Calculated properties

r2SCAN+rVV10 run on CaTiIrAl (space group P4222) (remark: doubtful: it includes the strain energy of another functional's geometry) finished: relative energy vs. F-43m ordering = 104.9 meV/atom
r2SCAN run on HfMnRhFe (space group P4222) (remark: doubtful: it includes the strain energy of another functional's geometry) finished: relative energy vs. F-43m ordering = 34.61 meV/atom
LDA run on MgScCuZn (space group P-43m) (remark: doubtful: it includes the strain energy of another functional's geometry) finished: relative energy vs. F-43m ordering = 59.06 meV/atom
revTPSS run on AuSnSb (space group P4222) (remark: doubtful: it includes the strain energy of another functional's geometry) finished: relative energy vs. F-43m ordering = 16.19 meV/atom
optB88-vdW run on NiAuCuIn (space group P4222) (remark: doubtful: it includes the strain energy of another functional's geometry) finished: relative energy vs. F-43m ordering = -2.131 meV/atom
SCAN+rVV10 run on AuZnAs (space group P4/nmm) (remark: doubtful: it includes the strain energy of another functional's geometry) finished: relative energy vs. F-43m ordering = 50.90 meV/atom
SCAN run on LiScPdGe (space group P4222) (remark: doubtful: it includes the strain energy of another functional's geometry) finished: relative energy vs. F-43m ordering = 324.3 meV/atom
PET-OMat-S (machine-learned potential) run on LiNbIrAl (space group P42/mmc) finished: relative energy vs. F-43m ordering = 165.1 meV/atom
LDA run on HfCoPdIn (space group P4/nmm) (remark: doubtful: it includes the strain energy of another functional's geometry) finished: relative energy vs. F-43m ordering = -59.42 meV/atom
SevenNet-0 (machine-learned potential) run on TiFeCoSi (space group P42/mmc) finished: relative energy vs. F-43m ordering = 108.7 meV/atom
HSE06 run on TaNbWMo (space group P-43m) (remark: doubtful: it includes the strain energy of another functional's geometry) finished: relative energy vs. F-43m ordering = -3.509 meV/atom
r2SCAN+SOC run on ErPtSb (space group P42/mmc) (remark: doubtful: it includes the strain energy of another functional's geometry) finished: relative energy vs. F-43m ordering = 407.9 meV/atom
HSE06 run on LiZrCoPb (space group P4222) (remark: doubtful: it includes the strain energy of another functional's geometry) finished: relative energy vs. F-43m ordering = 6.615 meV/atom
HSE06 run on DyCuPb (space group P4/nmm) (remark: doubtful: it includes the strain energy of another functional's geometry) finished: relative energy vs. F-43m ordering = -156.3 meV/atom
LAK run on ZrNH (space group P4222) (remark: doubtful: it includes the strain energy of another functional's geometry) finished: relative energy vs. F-43m ordering = 238.8 meV/atom
PET-OMat-S (machine-learned potential) run on MnTaMoIr (space group P4/nmm) finished: relative energy vs. F-43m ordering = 6.367 meV/atom
SCAN run on Sc6AlGaO (space group P4/nmm) (remark: doubtful: it includes the strain energy of another functional's geometry) finished: relative energy vs. F-43m ordering = -0.100 meV/atom
RPA@r2SCAN run on TaTcIrAl (space group P42/mmc) finished: relative energy vs. F-43m ordering = 49.71 meV/atom
optB86b-vdW run on HfPdAgAl (space group P-42m) (remark: doubtful: it includes the strain energy of another functional's geometry) finished: relative energy vs. F-43m ordering = 1.983 meV/atom
AM05 run on BaSrHgGe (space group P4/nmm) (remark: doubtful: it includes the strain energy of another functional's geometry) finished: relative energy vs. F-43m ordering = 154.5 meV/atom
rMS-RPBEl run on ReNiSn (space group P-43m) (remark: doubtful: it includes the strain energy of another functional's geometry) finished: relative energy vs. F-43m ordering = -68.89 meV/atom
MACE-MPA-0 (machine-learned potential) run on MgZrIrCo (space group P42/mmc) finished: relative energy vs. F-43m ordering = 34.76 meV/atom
r2SCAN-L run on VMnFeMg (space group P4/nmm) (remark: doubtful: it includes the strain energy of another functional's geometry) finished: relative energy vs. F-43m ordering = -60.28 meV/atom
PET-OMAD-S (machine-learned potential) run on NbIrCuAl (space group P42/mmc) finished: relative energy vs. F-43m ordering = 92.67 meV/atom